Crystal; Symmetry; Case; Functional; Remark; Result
(Mg, W) co-doped monoclinic HfO2 (P21/c) with 3.12% Mg and 3.12% W on the cation sites; -; fully relaxed Hf30MgWO64 supercell, one special quasi-random structure; r2SCAN+rVV10; not checked against measurements; "shortest pseudocubic lattice parameter 5.083 angstrom; intermediate pseudocubic lattice parameter 5.171 angstrom; pseudocubic long-axis length 5.254 angstrom"
cubic Al3InAs4; P-43m, no. 215; Hf_In center, atomically ordered alloy; r2SCAN with HSE06 band edges + a polaron self-interaction correction; this method missed its lab check on levels; "0–0 transition energy for hole capture starting from charge state 0 1.64 eV; reorganization energy for hole capture by the q = 0 defect 0.09 eV; full width at half maximum of the emission band at 300 K for hole capture at charge 0 0.16 eV"
amorphous Ga-Zn mixed oxide with a molar Ga-to-Zn ratio of 2:1; -; "Ga atom (bonded to 4 O; 3.60 Å from the defect) at an O vacancy holding two H (charge 0; as two H on metals; the missing O was bonded to 3 Ga; nearest metals Ga at 1.8 Å, Ga at 2.1 Å, Ga at 2.2 Å, Zn at 3.4 Å and Ga at 3.5 Å)"; LAK on r2SCAN geometries; "such values missed their lab check; a learned potential made the glass"; C_Q (e²qQ/h) of ⁷¹Ga 20.7 MHz
wurtzite AlN; P63mc; B on Al's site next to a vacancy of Al, charge -3, C1 symmetry, local vibrational mode: the only one, mainly a stretch of N-B; r²SCAN; the structure may be metastable in r2SCAN; "¹¹B→¹⁰B isotope shift of the harmonic frequency for the defect's B atom 20.3 cm-1; harmonic ¹⁴N → ¹⁵N isotope shift for an N atom 1.50 Å from the defect B atom -13.3 cm-1"
clean (110) surface of GaP; -; "reaction H2S(g) → SH* + H* (dissociative adsorption; SH goes to the Ga atom and H to the P atom) at two bonded surface atoms (bare Ga and bare P), simulation cell of area 1.25 nm²"; rev-vdW-DF2//r2SCAN+rVV10; r2SCAN+rVV10 missed its lab check on barriers; "activation energy from the adsorbed state 0.85 eV; ΔE‡ relative to separated reactants -0.03 eV; barrier ΔE‡ to the back reaction 1.09 eV"
the aqueous cleavage of the Si-O bond of Si(OH)3-OH by HF; -; 6 further explicit waters, etchant at 1 mol/L, associative path; B3LYP-D4/C-PCM; this method missed its lab check; free-energy increase ΔG at 25 °C between the two states identified by ωB97M-V as setting the barrier 55.2 kJ/mol
amorphous Ga2O3; -; O atom (neighbours Ga at 1.86 Å (which has 4 O), Ga at 1.89 Å (5 O), Ga at 1.92 Å (4 O)), defect-free, melt-quenched sample 7, broadened by 1 eV, energy scale aligned to the experimental peak of ZnO; r2SCAN with a full core hole; "such values missed their lab check; a learned potential made the glass"; "O K-edge absorption onset at a cross section of 0.25 Mb 532.98 eV; O K-edge absorption centroid position in the 528–548 eV window 538.62 eV; photon energy of the 1st of 2 absorption maxima at the oxygen K edge 534.5 eV; O K-edge absorption peak energy (2nd of 2 peaks) 541.0 eV"
HfZrO4; Pc; Ag on Hf's site, polar orthorhombic phase, Hf and Zr in alternate (001) planes, charge +1, spin 1, about C1 symmetry, nucleus: O with 2 Zr at 2.10 to 2.11 Å, 1 O at 2.19 Å and 1 Hf at 2.67 Å, 4.67 Å from the atom with the most spin; HSE06; a lower, rearranged state exists; "smallest-magnitude principal value of the ¹⁷O hyperfine tensor 22.9 MHz; ¹⁷O HFC principal value Aii (second largest in magnitude) 23.4 MHz; largest-magnitude principal value of the ¹⁷O hyperfine tensor -116 MHz; core contribution to the ¹⁷O Fermi contact term 40.2 MHz"
InP; -; Ba_In center, charge state -1, free-carrier scattering neglected, defect concentration 1 × 10²⁰ cm⁻³; r2SCAN + T-matrix and Boltzmann transport; "this method missed its lab check on dopants that give free carriers; the defect's scattering is probably a little low; rough, as an atom is too loosely held to be harmonic; its structure depends on the supercell's size"; "reduction in lattice thermal conductivity at 300 K 72 %; additional thermal resistivity at 300 K 40 m K/kW"
h-BN; P63/mmc; Si on B's site, net spin 0 μB at charge +1 and 1 μB at charge 0; HISS; "from an extrapolated curve; such values missed their lab check"; reorganisation energy λ for q = 0, starting at the q = +1 equilibrium geometry 2.63 eV
amorphous Ga-Zn mixed oxide with a molar Ga-to-Zn ratio of 5:1; -; "Ga atom (neighbours O at 1.88, 1.91, 1.95, 1.96 and 1.98 Å; nearest metal Ga at 2.71 Å), no defects, quench #3"; HSE06 ΔSCF on r2SCAN geometries; "not checked against measurements; a learned potential made the glass"; Ga 2p binding energy relative to the average for gallium in the defect-free film -0.20 eV
Si0.5Ge0.5(100):OH,H with OH bonded to each dimer Si and H to each dimer Ge, on alternate sides of the row; -; reaction O-H* + InMe3 → O-InMe2* + CH4 (first ligand exchange), surface supercell of 1.22 nm²; RPBE//r2SCAN+rVV10; "not checked against measurements; one random arrangement of the alloy"; "energy of adsorption before reaction, with negative values for bound states 0.03 eV; overall reaction energy, from separated reactants to separated products -0.95 eV; reaction energy ΔE, separated reactants → adsorbed products (before desorption) -0.83 eV; desorption energy of the gaseous product -0.13 eV"
amorphous In2O3 containing an F_i defect; -; q = -1, fluoride, d(F–In) = 2.17 Å, 2.19 Å, 2.59 Å; r²SCAN; a learned potential made the glass; "harmonic frequency of the defect's highest localized mode with the host clamped 391 cm-1; Bader charge of that F -0.80 e"
OH-bearing amorphous Al2O3 in reconstructed form, with OH exchanged for Cl at 5.4 per nm²; -; recoil ejection of AlCl from the surface, kick along the outward normal to the group fragment of 1 Al and 1 Cl as a whole with ligands that it shared with its neighbours, which has 3 Al-O and 1 Cl-Al bonds to the surface and whose Al lies 3.80 Å below the highest atom, 1.11 nm² cell at 0 K, one trajectory after a recoil of 28.84 eV; r2SCAN molecular dynamics; a learned potential made the glass; rise of the fragment of 1 Al and 1 Cl (at 103.03 fs) 6.52 Å
amorphous In-Ga-Zn-O (In:Ga:Zn = 1:3:6); -; "O atom (bonded to 1 In, 1 Ga and 2 Zn; 3.88 Å from the defect) at an O vacancy holding one H (charge -1; as H on metal; the missing O was bonded to 1 Ga and 3 Zn; nearest metals Ga at 1.8 Å, Zn at 2.0 Å, Zn at 2.0 Å, Zn at 2.6 Å and In at 3.3 Å)"; r²SCAN; "not checked against measurements; a learned potential made the glass; it may ionize in a larger cell; metals trap two of the electrons, and in HSE06 such forms are almost never as stable as charge +1; without the cell's charged background, about 0.2 eV higher per unit of positive charge; with the core hole its sign may differ"; "O 1s binding energy shift in the initial-state approximation, relative to the O mean in the pristine film 0.01 eV; initial-state chemical shift of the O 1s XPS binding energy from the same atom's defect-free value 0.03 eV"
amorphous In-Ga oxide (In:Ga = 1:2); -; "Ga atom (bonded to 5 O; 3.53 Å from the defect) at interstitial H (charge +1; as a hydroxyl; nearest metals Ga at 2.5 Å, In at 2.6 Å, Ga at 2.7 Å, Ga at 2.8 Å and In at 3.2 Å)"; HSE06 on r2SCAN geometries; "such values missed their lab check; a learned potential made the glass"; C_Q (e²qQ/h) of ⁷¹Ga 19.2 MHz
a Si dangling bond (backed by two Si and one O) with added OH near the interface of HfO2/SiO2 on Si(001); -; 0.5 Å into the Si from interface 4, the lower (001) face of Si against SiO2; HISS; "one site in one model; shallow levels aren't counted; a lower structure may be missing"; stable charge state throughout the Si band gap 0.00 e
cuprite (Cu2O); -; Ag_i center, dopant-favourable growth limit, μ_Ag − μ_Ag(elemental) = 0 eV; r2SCAN with HSE06 band edges; "a lower state may be missing; not checked against measurements"; "E_form at the VBM (q = +1) 1.34 eV; formation energy (EF = Eg/2) 2.35 eV"
the aqueous equilibrium [Hg(H2O)6]²⁺ + Br⁻ ⇌ [HgBr(H2O)4]⁺ + 2 H2O; -; -; r2SCAN-D4/SMD//B3LYP-D4 with no outer waters; "the same calculation in ωB97M-V/SMD missed its lab check; the method's mean absolute error on like measurements is 10.1 log units"; decadic logarithm of the complexation constant at 25 °C 19.0
tetragonal Al2Cu; I4/mcm, no. 140; free-standing (100) nanofilm (thickness 1.1 nm), ordered hydrogen adsorption at 3.5 atoms/nm² on the upper face of a slab of 11 atomic planes, each side ending in Al initially 1.09 Å from the Al plane beneath; r²SCAN; partly reconstructed from the ideal cut; DOS(EF) normalised by the number of atoms in the conductor 0.343 states/(eV atom)
reaction AlH3(N(CH3)3)* → AlH2(N(CH3)3)* + H* on Al/Co-terminated CoAl(110) precovered with 3.3 PF3 per nm²; -; A = 0.91 nm²; r2SCAN+rVV10//rev-vdW-DF2; "the same calculation in rev-vdW-DF2 missed its lab check on clean surfaces' barriers; the slab's lower magnetic state isn't used"; "forward barrier Ea,fwd, referenced to the adsorbed reactant 0.03 eV; transition-state energy referenced to the vapor-phase reactant -3.88 eV; ΔETS relative to the clean surface (gas-phase reference for both) -0.01 eV"
β-Si3N4; -; nearest-neighbor Va_N–Hf_Si pair, charge -2, spin 1/2, on the N site with 3 Si at a mean 1.74 Å, about Cs symmetry, nucleus: N with 3 Si at 1.71 to 1.82 Å, 3.84 Å from the atom with the most spin, mean of 2 alike; r2SCAN on HSE06 geometries; in a test radical the isotropic part was over 25% off the all-electron value; "isotropic part of the nitrogen-14 hyperfine tensor 10.9 MHz; nitrogen-14 anisotropic hyperfine parameter (A∥ − a)/2 0.91 MHz"
clean Si(100)-p(2×2) with buckled dimers; -; "C atom (bonded to 3 C and N; C-C 1.52 to 1.53 Å, C-N 1.55 Å) of intact adsorbed SiH2(NHtBu)2, θ = 0.42 nm⁻²"; HSE06 ΔSCF on r2SCAN+rVV10 geometries; "its lab check passed, but had no case like this; at best metastable, as a reacted form is lower"; C 1s core-level binding energy (CLBE, from the surface's pre-adsorption vacuum level, aligned to one measured peak) 291.66 eV
amorphous In-Zn mixed oxide with a molar In-to-Zn ratio of 1:5; -; "O atom (bonded to 4 Zn; 3.71 Å from the defect) at interstitial H (charge -1; as a hydroxyl; nearest metals Zn at 2.2 Å, Zn at 2.3 Å, Zn at 2.4 Å, Zn at 2.4 Å and Zn at 2.5 Å)"; r²SCAN; "such values missed their lab check; a learned potential made the glass; metals trap two of the electrons, and in HSE06 such forms are almost never as stable as charge +1; includes a lasting rearrangement of the glass"; "¹⁷O QCC (C_Q) 1.85 MHz; EFG asymmetry parameter η 0.55"
tetragonal Nb4N3; I4/mmm, no. 139; F_i center, another low-energy site, F with 6 Nb and 12 N neighbors, 2.07 Å from the nearest ideal Nb lattice position; r²SCAN; "not checked against measurements; the lowest interstitial has a host atom off its site, which may take a high barrier to reach"; E − E_ref (no ZPE, ref. = most stable site in r2SCAN, with F adjacent to 6 Nb + 6 N and host N moved off-lattice) 0.14 eV
bare, unpassivated (101) surface of the anatase polymorph of TiO2; -; "O atom (in C9H21O3Ti; bonded to C and Ti) of the adsorbed product of the step Ti(OiPr)4 → Ti(OiPr)3* + OiPr*, θ = 0.86 nm⁻²"; r2SCAN ΔSCF on r2SCAN+rVV10 geometries; "its lab check passed, but had no case like this; the product may have lower forms"; "O 1s core-level binding energy (CLBE, from the surface's pre-adsorption vacuum level, aligned to one measured peak) 537.24 eV; O 1s CLS relative to the substrate component 1.66 eV; O 1s initial-state shift vs. the substrate line 0.86 eV; final-state term of ΔEB(O 1s) relative to the substrate peak 0.80 eV"
clean Ta(110) surface; -; "C atom (in C5MoO5; bonded to O and Mo, and to 3 Ta of the surface; one of 3 alike) of the adsorbed product of the step Mo(CO)6 → Mo(CO)5* + CO*, θ = 0.81 nm⁻²"; r2SCAN+rVV10; the product may have lower forms; "C-O bond distance 1.40 angstrom; C-Mo bond distance 2.29 angstrom; closest C–Ta contact distance to the surface 2.09 angstrom; distance from C to the farthest surface Ta atom bonded to it 2.34 angstrom; height relative to the topmost heavy atom of the surface before adsorption 1.4 angstrom"
gaseous ZnMe2(NHMe2); -; name: (dimethylamine)dimethylzinc; G0W0@ωB97X-D3(BJ)//ωB97X-D3(BJ); not checked against measurements; "vertical ionization energy from occupied level 14 (counted from the HOMO, degenerate levels as one) 21.7 eV; vertical ionization energy from occupied level 15 (counted from the HOMO, degenerate levels as one) 23.6 eV; vertical ionization energy from occupied level 16 (counted from the HOMO, degenerate levels as one) 29.1 eV"
wurtzite BeO; P63mc; Cl on O's site, charge +1; PBEsol (partly with r2SCAN force constants) + T-matrix; "not checked against measurements; the defect's scattering is probably a little low; a charged defect's resonance can depend on the cell's size"; lowest resonant phonon-scattering frequency, sharp or broad, from the scattering phase shifts 7.5 THz
gas-phase oxidative addition Mo(EtCp)2 + HCl → MoH(EtCp)2Cl; -; -; PBE0-D3(BJ)//ωB97X-D3(BJ); the same calculation in ωB97M-V missed its lab check on transition metals' reaction enthalpies; ΔH_rxn at 298 K -164.5 kJ/mol
Al–As bond oxidation in Al(OH)2(H2O)-AsH2 (AlAs cluster model) by aqueous Br2; -; 3 additional explicit water molecules, 1 M etchant, stepwise oxidation; ωB97M-V/SMD//B3LYP-D4; "this method missed its lab check; includes the metal's uptake of water; the metal may hold too few waters"; "electronic energy of the reactant complex relative to the isolated reactants -65.6 kJ/mol; electronic energy of the first intermediate relative to the separated reactants (with the bond whole and no new group other than water on the metal after the oxidant has split) -288.9 kJ/mol; electronic energy of the second intermediate relative to the separated reactants (with the bond whole and no new group other than water on the metal after the oxidant has split) -301.7 kJ/mol; third-step (Al–As bond scission) transition-state electronic energy relative to the reactants at infinite separation -295.8 kJ/mol; ΔEel(separated reactants → product complex) -365.8 kJ/mol"
BP (F-43m) with a substitutional tellurium concentration of 1.3×10²¹ cm⁻³ (3.12% of the phosphorus sublattice); -; periodically doped with neutral impurities, r2SCAN cell parameters from before doping, excluding SOC; LAK on r2SCAN geometries; the same calculation in HSE06 missed its lab check; computed bandgap shift upon doping, measured between the host-like band edges -0.062 eV